Simulation summary

Compound  Space group  Functional  Remark  Formation energy referenced to the Pm phases of Sn2Si4C5Ge and Pb2Si4C5Ge [meV per atom]
monoclinic SnPbSi4C5Ge  Pm, #6  revTPSS  doubtful: it includes the strain energy of another functional's geometry  -9.667